HSE06+D3(BJ) predicts that HfTa<sub>2</sub>VS<sub>8</sub> (space group P2/m) has a net magnetization of 0.15 μB/atom.